* Th2N2Te in I4/mmm: HSE06 hybrid DFT formation energy -2.0 eV per atom
* GdNi3 in R-3m: r2SCAN meta-GGA formation energy -0.3 eV per atom
* Zn2GeS4 in I-4, #82: r²SCAN+rVV10 formation energy -0.7 eV per atom
* Ir2USi2 in P4/nmm, #129, treated as non-magnetic: r2SCAN meta-GGA formation energy -0.8 eV per atom
* BiPbKF6 in P-6, #174: r2SCAN meta-GGA formation energy -2.7 eV per atom
* ScAlGe in Cmcm: r2SCAN meta-GGA formation energy -0.6 eV per atom
* Gd2Mg2Ni2Cd in Cmmm: r2SCAN meta-GGA formation energy -0.3 eV per atom
* L-antimony(III) oxyfluoride: r2SCAN meta-GGA formation energy -1.9 eV per atom